Computed values

compound; functional; remark; activation energy including any defect formation (along [310]) [eV]; activation energy including any defect formation (along [-130]) [eV]; activation energy in the easiest direction minus the bulk's [eV]; activation energy in the easiest direction minus the bulk's, plus the segregation energy [eV]
N diffusion along the Σ5 (001) twist grain boundary in fcc Rh; DFT-PBEsol; the same calculation in r2SCAN missed its lab check; 1.21; 1.09; -0.30; -1.26